Simulation summary

Formula	Space group	System	Method	Density of states within about 0.2 eV of the Fermi energy [states/eV per atom]
VTaC2	C2/m	(100) surface, 12.9 Å film	r²SCAN+SOC	0.416